Q: What does PBE+U give for CoCrO(PO₄) (C2/c)?
A: The magnetic moment per atom is 0.00 μB/atom.